Computed values

β-Al0.75Ga1.25O3/β-Al0.5Ga1.5O3 on β-Al0.5Ga1.5O3(−201) was studied in a dielectric-dependent hybrid with spin–orbit coupling, where its ΔE<sub>c</sub> (β-Al<sub>0.5</sub>Ga<sub>1.5</sub>O<sub>3</sub> relative to β-Al<sub>0.75</sub>Ga<sub>1.25</sub>O<sub>3</sub>) equals -0.244 eV, its theoretical band gap of β-Al<sub>0.75</sub>Ga<sub>1.25</sub>O<sub>3</sub> equals 5.886 eV and its theoretical band gap of β-Al<sub>0.5</sub>Ga<sub>1.5</sub>O<sub>3</sub> equals 5.554 eV.
Within HSE06 with spin–orbit coupling, an In<sub>0.8125</sub>Ga<sub>0.1875</sub>P/InAs<sub>0.3125</sub>P<sub>0.6875</sub> heterostructure on a (110) InP substrate is found to have a ΔE<sub>c</sub> (InAs<sub>0.3125</sub>P<sub>0.6875</sub> relative to In<sub>0.8125</sub>Ga<sub>0.1875</sub>P) of -0.082 eV, a ΔE<sub>v</sub> (In<sub>0.8125</sub>Ga<sub>0.1875</sub>P relative to InAs<sub>0.3125</sub>P<sub>0.6875</sub>) of -0.184 eV, a theoretical band gap of In<sub>0.8125</sub>Ga<sub>0.1875</sub>P of 1.310 eV and a theoretical band gap of InAs<sub>0.3125</sub>P<sub>0.6875</sub> of 1.043 eV.
a Si<sub>0.75</sub>Ge<sub>0.25</sub>/Si<sub>0.59375</sub>Ge<sub>0.40625</sub> heterostructure on a (001) Si<sub>0.90625</sub>Sn<sub>0.09375</sub> substrate was studied in HSE06 with spin–orbit coupling, where its ΔE<sub>c</sub> (Si<sub>0.59375</sub>Ge<sub>0.40625</sub> relative to Si<sub>0.75</sub>Ge<sub>0.25</sub>) equals 0.147 eV, its ΔE<sub>v</sub> (Si<sub>0.75</sub>Ge<sub>0.25</sub> relative to Si<sub>0.59375</sub>Ge<sub>0.40625</sub>) equals -0.088 eV, its theoretical band gap of Si<sub>0.75</sub>Ge<sub>0.25</sub> equals 0.887 eV and its theoretical band gap of Si<sub>0.59375</sub>Ge<sub>0.40625</sub> equals 0.945 eV.
an In<sub>0.3125</sub>Al<sub>0.6875</sub>N/GaN heterostructure on a (10−10) GaN substrate was studied in HSE06 with spin–orbit coupling, where its ΔE<sub>c</sub> (GaN relative to In<sub>0.3125</sub>Al<sub>0.6875</sub>N) equals 0.171 eV and its theoretical band gap of GaN equals 3.222 eV.